Computed values

* tetragonal AlMg$_2$Y (P4/mmm): DFT (r2SCAN) worst-axis ρ$_{0λ}$ 19.0 ×10⁻¹⁶ Ω m²
* orthorhombic Al$_5$Pd$_6$Hf (Immm): DFT (r2SCAN) worst-axis ρ$_{0λ}$ 19.9 ×10⁻¹⁶ Ω m²
* Ba2Pt4Zn3In (P-4m2): DFT (r2SCAN) worst-axis ρ$_{0λ}$ 35.4 ×10⁻¹⁶ Ω m²
* Ti2PdZn3 (Fmmm): DFT (r2SCAN) worst-axis ρ$_{0λ}$ 30.5 ×10⁻¹⁶ Ω m²
* YSc2O4 (Cmcm): DFT (r2SCAN) worst-axis ρ$_{0λ}$ 138 ×10⁻¹⁶ Ω m²
* Sr2RuZnN (P4/mmm): DFT (r2SCAN) worst-axis ρ$_{0λ}$ 22.5 ×10⁻¹⁶ Ω m²
* rhombohedral InAg$_2$Ba$_4$ (R$\bar{3}$m): DFT (r2SCAN) worst-axis ρ$_{0λ}$ 33.7 ×10⁻¹⁶ Ω m², transport spin polarization -18 %
* tetragonal RuPd$_2$O$_6$ (P4$_2$/mnm): DFT (r2SCAN) worst-axis ρ$_{0λ}$ 38.2 ×10⁻¹⁶ Ω m², transport spin polarization 61 %
* orthorhombic CrSrN$_2$ (Cmce): DFT (r2SCAN) worst-axis ρ$_{0λ}$ 391 ×10⁻¹⁶ Ω m²
* tetragonal SnRuSc$_2$ (P4/mmm): DFT (r2SCAN) worst-axis ρ$_{0λ}$ 25.2 ×10⁻¹⁶ Ω m²
* triclinic Ga$_3$InRh (P1): DFT (r2SCAN) worst-axis ρ$_{0λ}$ 37.2 ×10⁻¹⁶ Ω m²
* orthorhombic AlPt$_4$Ni (Cmmm): DFT (r2SCAN) worst-axis ρ$_{0λ}$ 14.9 ×10⁻¹⁶ Ω m², transport spin polarization 36 %
* Au2PbBi (Amm2): DFT (r2SCAN) worst-axis ρ$_{0λ}$ 13.6 ×10⁻¹⁶ Ω m²
* Mg2In5Bi (Pbam): DFT (r2SCAN) worst-axis ρ$_{0λ}$ 15.1 ×10⁻¹⁶ Ω m²
* monoclinic TiHfSi$_2$ (P2$_1$/m): DFT (r2SCAN) worst-axis ρ$_{0λ}$ 34.7 ×10⁻¹⁶ Ω m²
* CaCm(PO4)2 (P-1): DFT (r2SCAN) worst-axis ρ$_{0λ}$ 106 ×10⁻¹⁶ Ω m², transport spin polarization 100 %